Simulation summary

B1 LiH ([110], [001] shear strain component = +5.4%) was studied in HSE06@PBE, where its theoretical band gap Eg equals 3.95 eV.